| compound | case | functional | remark | result |
|---|---|---|---|---|
| H-terminated Ge(111) (one H per surface Ge atom) | etch step (*Ge)SiBr3 + HF(g) → *GeH + SiBr3F(g) (HF breaking the last Si-Ge back bond), lateral cell size: 1.25 nm² | transition-state theory on RPBE//r2SCAN+rVV10 | r2SCAN+rVV10 missed its lab check on barriers | log10 of the reaction rate per free site in s⁻¹ from the gas phase at 1 Torr and 25 °C -27.3; log10 of the reaction rate per free site in s⁻¹ from the gas phase at 1 Torr and 250 °C -14.5; log10 of the reaction rate per free site in s⁻¹ from the gas phase at 1 Torr and 600 °C -7.5 |
| α-cristobalite SiO2(101) surface with 4.9 single silanol groups/nm² | reaction O-AlMe(OiPr)* + N2H4 → O-Al(OiPr)(NHNH2)* + CH4 (co-reactant's ligand exchange; following O-H* + AlMe2(OiPr) → O-AlMe(OiPr)* + CH4; the grafted Al is bonded to one O and one OH of the surface), computational cell spanning 1.63 nm^2 | transition-state theory on HSE06-D3(BJ)//r2SCAN+rVV10 | r2SCAN+rVV10 missed its lab check on barriers | log10 of the reaction rate per free site (s⁻¹) from the gas phase at 1 Torr and 200 °C -4.5; log10 of the reaction rate per free site (s⁻¹) from the gas phase at 1 Torr and 300 °C -3.5; log10 of the reaction rate per free site (s⁻¹) from the gas phase at 1 Torr and 400 °C -2.7; base-10 log of the elementary-step rate constant, in s⁻¹, from the adsorbed initial state at 100 °C -6.3; base-10 log of the elementary-step rate constant, in s⁻¹, from the adsorbed initial state at 200 °C -2.3; base-10 log of the elementary-step rate constant, in s⁻¹, from the adsorbed initial state at 300 °C 0.3 |